DFT results

Pb2ZrRuO6 (Pmm2, #25)
functional: PBE
density: 8.450 g/cm³
mean distance to the nearest neighbour: 2.109 Å
lattice constant a: 4.104 Å
lattice constant b: 5.754 Å
lattice constant c: 5.848 Å
mean distance from the Ru site to its 6 nearest neighbours: 2.020 Å

YSc3AlN5 (Imm2, #44)
functional: r2SCAN
volume: 11.5 Å³ per atom

Sr2Cu2SiGe (Pmm2, #25), (001) in-plane biaxial strain of +2%
functional: PBEsol
volume: 23.0 Å³ per atom

LaAuAl (P63/mmc)
functional: PBE
remark: without LO-TO splitting
top optical phonon: 254 cm⁻¹

NbSiC2 (P63mc)
functional: PBEsol
energy of formation: 0.13 eV per atom

CsCuI3 (P6_3/mmc, #194)
functional: PET-OMat-S (machine-learned potential)
remark: without LO-TO splitting
top optical phonon: 118 cm⁻¹

L12 NbRu3 (Pm-3m, #221), under 7.5 GPa pressure
functional: MACE-MPA-0 (machine-learned potential)
volume: 14.6 Å³ per atom

NaLiNb2O6 (R3, #146), +3.6% biaxial strain in (0001), no Poisson relaxation
functional: mBJ
remark: doubtful
hole mass (harmonic mean over directions): 3.972 m_e

PdSeS (Pca2_1, #29), (010) in-plane biaxial strain of +1.5%
functional: rev-vdW-DF2
longest distance from S to its first shell of neighbours: 2.386 Å
strain normal to the (010) plane: -3.929 %

Ni3Sn2Sb2 (C2/m, #12)
functional: PBEsol
energy of formation: -0.25 eV per atom

Ag4In (P-6m2, #187)
functional: PBEsol
remark: without LO-TO splitting
top optical phonon: 179 cm⁻¹

CoNi4Si10 (R-3m, #166)
functional: SevenNet-0 (machine-learned potential)
remark: without LO-TO splitting
top optical phonon: 353 cm⁻¹